DFT results

| crystal | symmetry | system | theory | remark | result |
|---|---|---|---|---|---|
| Sr-Mg-Al compound SrMgAl4 | P6/mmm | - | PBEsol | without LO-TO splitting | highest Γ-point phonon frequency 319 cm⁻¹ |
| silver nickel vanadium sulfide (AgNi2VS4) | P-42m | +2.4% uniaxial strain along [110] | r2SCAN+rVV10 | - | calculated bandgap 0.0 eV |
| Rh4GaAlSn2 | Pmmm | - | MACE-MPA-0 (machine-learned potential) | without LO-TO splitting | highest Γ-point phonon frequency 258 cm⁻¹ |
| Cd2MgS2Te | Imm2 | - | PET-OMAD-S (machine-learned potential) | - | polycrystalline shear modulus in the Voigt-Reuss-Hill approximation 14.67 GPa; Hill Young's modulus EH 40.08 GPa; Voigt-Reuss-Hill Poisson ratio ν_VRH 0.366; longitudinal sound speed in the polycrystalline material 3.927 km s⁻¹; transverse sound velocity vt of the polycrystalline aggregate 1.804 km s⁻¹; Debye temperature from elastic constants 201.5 K |
| thallium cadmium indium bromide (TlCdInBr6) | P312 | - | MACE-MPA-0 (machine-learned potential) | - | c44 5.26 GPa; Voigt-Reuss-Hill Poisson ratio ν_VRH 0.317; longitudinal sound speed in the polycrystalline material 2.162 km s⁻¹; transverse sound velocity vt of the polycrystalline aggregate 1.120 km s⁻¹; Debye temperature from elastic constants 111.8 K |
| chromium iron fluoride (CrFeF6) | R-3 | - | PBEsol | not the ground state | cell volume per atom 13 A^3/atom |
| ZrTaNb2N4 | P3m1 | - | MACE-MPA-0 (machine-learned potential) | without LO-TO splitting | highest Γ-point phonon frequency 623 cm⁻¹ |
| Rh-Zn compound Rh3Zn | Pm-3m | - | vdW-DF2 | - | N(E) within ~0.2 eV of EF 1.338 states/eV per atom; average band velocity magnitude at EF 2.953 10⁵ m/s |
| GeC (germanium carbide) | Imm2 | - | HSE03 | - | calculated lowest direct bandgap 2.193 eV |
| AgAlGeS4 | I-4 | - | PBEsol | - | Debye temperature from elastic constants 288.9 K |
| hafnium tantalum zirconium nitride (HfTa2Zr3N6) | P-6m2 | - | PET-OMat-S (machine-learned potential) | - | cell volume per atom 12 A^3/atom |
| HfSn2 | I4/mcm | - | r2SCAN+D3(BJ)+SOC | - | N(E) within ~0.2 eV of EF 0.463 states/eV per atom |